Simulation summary

crystal, space group, system, theory, result
orthorhombic PtAl3, Pnma, "(100) facet, 10.2 Å thick", DFT (PBEsol), mean nearest-neighbour distance 2.498 angstrom; slab thickness d between the centres of the outermost atoms 8.630 angstrom; smallest interatomic separation 2.470 angstrom
lanthanum oxybromide (LaOBr), -, "film, in (101) orientation,, around 14 angstroms thick, outermost lanthanum swapped out for yttrium", DFT (PBEsol), mean nearest-neighbour distance 2.564 angstrom; thickness between the outermost atoms 12.85 angstrom; distance from a substituent to the closest unsubstituted atom of the slab 2.045 angstrom
LaNi2In, R-3m, "(11-20) surface, 11.1 Å film", DFT (r2SCAN), mean nearest-neighbour distance 2.574 angstrom; slab thickness d between the centres of the outermost atoms 9.228 angstrom; smallest interatomic separation 2.491 angstrom
triclinic V2AgO6, P-1, "(100) facet, 6.9 Å thick", DFT (PBEsol), mean nearest-neighbour distance 1.730 angstrom; slab thickness d between the centres of the outermost atoms 5.570 angstrom; smallest interatomic separation 1.657 angstrom
monoclinic HfSnSSe3, Pm, "2D sheet, 3L", r2SCAN+D3(BJ), mean nearest-neighbour distance 2.614 angstrom; thickness between the outermost atoms 15.49 angstrom; mean spacing of neighbouring layers 6.177 angstrom
tetragonal Ca2Zn3, P4/mbm, "(100) facet, 10.6 Å thick", DFT (r2SCAN), mean nearest-neighbour distance 2.783 angstrom; slab thickness d between the centres of the outermost atoms 9.810 angstrom; smallest interatomic separation 2.555 angstrom
rhombohedral magnesium cyanamide (MgCN2), R-3m, "(10-10) facet, 7.5 Å thick", DFT (r2SCAN), mean nearest-neighbour distance 1.411 angstrom; slab thickness d between the centres of the outermost atoms 6.350 angstrom; smallest interatomic separation 1.179 angstrom
NiAl2, -, "film, in (100) orientation,, ~13 Å thick ({111} of the parent cubic lattice), outermost Al replaced by Si", DFT (PBEsol), mean nearest-neighbour distance 2.475 angstrom; thickness between the outermost atoms 10.74 angstrom; distance from a substituent to the closest unsubstituted atom of the slab 2.595 angstrom
epsilon-dititanium nitride, -, "(110) facet, 3.5 Å thick", DFT (r2SCAN), mean nearest-neighbour distance 2.011 angstrom; slab thickness d between the centres of the outermost atoms 2.586 angstrom; smallest interatomic separation 1.989 angstrom
LaPdBi2, -, "film, in (101) orientation,, roughly 8 angstroms thick, using the ordered phase's crystallographic axes, outermost bismuth atoms replaced by antimony", DFT (PBEsol), mean nearest-neighbour distance 2.859 angstrom; thickness between the outermost atoms 7.554 angstrom; distance from a substituent to the closest unsubstituted atom of the slab 2.627 angstrom
tetragonal MgZr2Pt, P4mm, "(110) facet, 7.0 Å thick", DFT (r2SCAN), mean nearest-neighbour distance 2.801 angstrom; slab thickness d between the centres of the outermost atoms 4.947 angstrom; smallest interatomic separation 2.665 angstrom
In2Al3P4Sb, Cm, "(010) surface, 8.2 Å film", hybrid DFT (HSE06), mean nearest-neighbour distance 2.411 angstrom; slab thickness d between the centres of the outermost atoms 7.184 angstrom; smallest interatomic separation 2.317 angstrom